Simulation summary

Within r²SCAN, B11 ZrAg (at 3 GPa) is found to have a ρλ perpendicular to the c-axis of 11.85 10⁻¹⁶ Ω m² and a bulk resistivity × MFP, c direction of 16.34 10⁻¹⁶ Ω m².
WMo2 [I4/mmm] was studied in r²SCAN, where its ρλ perpendicular to the c-axis equals 7.344 10⁻¹⁶ Ω m² and its bulk resistivity × MFP, c direction equals 6.702 10⁻¹⁶ Ω m².
Within r²SCAN, WAlN2 [No. 156] is found to have a ρλ perpendicular to the c-axis of 15.99 10⁻¹⁶ Ω m² and a bulk resistivity × MFP, c direction of 7.796 10⁻¹⁶ Ω m².
HfMoN2 [No. 187] was studied in r²SCAN, where its ρλ perpendicular to the c-axis equals 10.27 10⁻¹⁶ Ω m² and its bulk resistivity × MFP, c direction equals 15.60 10⁻¹⁶ Ω m².
hcp elemental cadmium (-0.8% uniaxial strain along [0001]) was studied in GGA-PBE, where its ρλ perpendicular to the c-axis equals 12.36 10⁻¹⁶ Ω m² and its bulk resistivity × MFP, c direction equals 12.08 10⁻¹⁶ Ω m².
Within r²SCAN, InCu2Sb [No. 187] is found to have a ρλ perpendicular to the c-axis of 10.66 10⁻¹⁶ Ω m² and a bulk resistivity × MFP, c direction of 15.24 10⁻¹⁶ Ω m².
TiRuPtSi2 [I-4m2] was studied in r²SCAN, where its ρλ perpendicular to the c-axis equals 15.78 10⁻¹⁶ Ω m², its bulk resistivity × MFP, c direction equals 9.140 10⁻¹⁶ Ω m², its Hill-averaged Poisson ratio equals 0.335, its polycrystalline longitudinal sound velocity equals 5.811 km/s, its polycrystalline transverse sound velocity equals 2.895 km/s and its Debye temperature from elastic wave velocities equals 391.4 K.
Within optB88-vdW, titanium(III) nitride (+2.4% uniaxial strain along [111], other dimensions held) is found to have a ρλ perpendicular to the c-axis of 6.051 10⁻¹⁶ Ω m², a bulk resistivity × MFP, c direction of 6.448 10⁻¹⁶ Ω m², an energy difference ΔE with respect to the unstrained lattice of 7.713 meV per atom and a longitudinal stress in uniaxial tension (+) or compression (−) of 11.33 GPa.